| crystal | space group | system | theory | remark | avg. distance from Se to its 4 NNs [angstrom] | avg. distance from S to its 4 NNs [angstrom] |
|---|---|---|---|---|---|---|
| BeCu₂SiSe₂S₂ | Amm2 | 1 + 1 superlattice | DFT-r2SCAN | doubtful: the cells may differ in a second way, such as a distortion that only some of them made, so their differences needn't come from the stated change | 2.343 | 2.228 |